Computed values

Within r²SCAN, NaTaO3 in No. 160 is found to have an optical dielectric constant of 4.54, a lowest optical phonon frequency of 53 cm^-1, a maximum zone-center phonon frequency with LO-TO splitting of 876 cm^-1 and a frequency of Na vibrating in phase with its periodic images of 124 cm^-1.